Formula  Symmetry  Case  Theory  Remark  Result
monoclinic TaNi₃GeSi₃  #6  +0.75% equibiaxial strain in (001)  DFT (PBEsol)  -  density of states within about 0.2 eV of the Fermi level 0.426 states/eV per atom; energy relative to the unstrained cell 0.943 meV/atom; mean in-plane stress, positive in tension 1.610 GPa
monoclinic Ti₂PtPdSi₄  #6  under biaxial strain of -3.6% in the (100) plane, other dimensions fixed  WC  -  density of states within about 0.2 eV of the Fermi level 0.293 states/eV per atom; energy relative to the unstrained cell 50.07 meV/atom; mean in-plane stress, positive in tension -15.86 GPa
Hf2ZrTiN4  Cm  -  DFT (PBEsol)  -  density of states within about 0.2 eV of the Fermi level 0.379 states/eV per atom
trigonal HfZrTiN₃  #156  -3% equibiaxial strain in (0001)  WC  -  density of states within about 0.2 eV of the Fermi level 0.320 states/eV per atom
trigonal Ti₃CN₂  #164  +0.5% equibiaxial strain in (112̄0)  DFT (PBE)  doubtful: the k-mesh, or the interpolation on it, may be too coarse  density of states within about 0.2 eV of the Fermi level 0.396 states/eV per atom
tetragonal erbium niobate (ErNbO₄)  #119  -1% equibiaxial strain in (001)  DFT (PBEsol)  doubtful: the average over energy may be far from the value at the Fermi level itself, and can even change the other way  density of states within about 0.2 eV of the Fermi level 1.071 states/eV per atom
monoclinic RbYAl₈  #12  -  optB88-vdW  doubtful  density of states within about 0.2 eV of the Fermi level 0.255 states/eV per atom
monoclinic La₂RuAlO₆  #12  -  DFT (PBE)  -  density of states within about 0.2 eV of the Fermi level 0.460 states/eV per atom; spin polarisation near the Fermi level -93.54 %; largest spin moment on one atom 0.716 μB